formula & space group & method & density of states within about 0.4 eV of the Fermi energy [states/eV per atom] \\
\hline
CaGe & Cmcm & optB88-vdW & 0.423 \\
VS (vanadium(II) sulfide) & Pnma & HSE12 & 0.375 \\
ordered Zn₀.₂₅Cd₀.₇₅ZrBi & I4mm & r2SCAN+SOC & 0.469 \\
MgHfAg₄ & Cmmm & LDA & 0.387 \\